DFT results

According to vdW-DF2, a neutral W interstitial in SrW4O12 (Im-3m) (34-atom cell, from the pure elements) (remark: doubtful: it includes the strain energy of another functional's geometry) has an E_form of 4.7 eV.
According to SevenNet-l3i5 (machine-learned potential), a neutral Sc monovacancy (V(Sc)) (next to 2 Co and 6 Ru) in Sc6Ru5Co (#71) (24-atom host supercell, chemical potentials taken from the elemental phases) has an E_form of 3.2 eV.
At the r2SCAN level, a neutral Pd monovacancy (V(Pd)) (site 2 of 2) in YPd4Zn8 (#12) (26-atom host supercell, chemical potentials taken from the elemental phases) shows an E_form of 1.9 eV.
At the r2SCAN level, a neutral Si vacancy (next to 2 Ge and 2 Si) in GeSi2 (P2/m) (48-atom cell, Ge-rich) shows an E_form of 3.5 eV.
According to optB88-vdW, a neutral Pb monovacancy (V(Pb)) (4-fold site) in Pb4F7I (#63) (24-atom host supercell, chemical potentials taken from the elemental phases) has an E_form of 5.9 eV.
At the r2SCAN+D4+SOC level, neutral antisite Al on the Ga sublattice (Al(Ga)) (site 1 of 4) in In2Ga4AlAs7 (#160) (56-atom host supercell, chemical potentials taken from the elemental phases) (remark: doubtful: it includes the strain energy of another functional's geometry) shows an E_form of -0.3 eV.
According to PBEsol, a neutral Si monovacancy (V(Si)) (site 3 of 5) in Ge10Si5C (#1) (32-atom host supercell, chemical potentials taken from the elemental phases) (remark: doubtful: it relaxed to a cell whose proportions differ from the given one's by over 8%) has an E_form of 2.1 eV.
At the r2SCAN level, neutral antisite W on the Cr sublattice (W(Cr)) (next to 8 Cr) in WCr3 (#225) (32-atom supercell, W-rich conditions) (remark: doubtful: the cells may be in different spin or electronic states, so their differences needn't come from the stated change) shows an E_form of -2.4 eV.
According to PET-OMat-S (machine-learned potential), a neutral N monovacancy (V(N)) (site 4 of 7) in Hf2Zr4TiN7 (#8) (42-atom host supercell, chemical potentials taken from the elemental phases) has an E_form of 2.9 eV.
At the vdW-DF3-opt1 level, a neutral Pt vacancy (next to 2 Al, 2 Mo, 2 Nb and 6 Pt) in NbMo2Pt4Al4 (Cm) (33-atom cell, from the pure elements) (remark: doubtful: it includes the strain energy of another functional's geometry) shows an E_form of 2.2 eV.
According to r2SCAN, a neutral Se vacancy in W2SSeTe2 (P3m1) (24-atom cell, from the pure elements) (remark: doubtful: it includes the strain energy of another functional's geometry) has an E_form of 3.7 eV.
At the PBEsol level, a neutral S monovacancy (V(S)) in MgZn2SSe2 (#119) (54-atom host supercell, chemical potentials taken from the elemental phases) shows an E_form of 3.8 eV.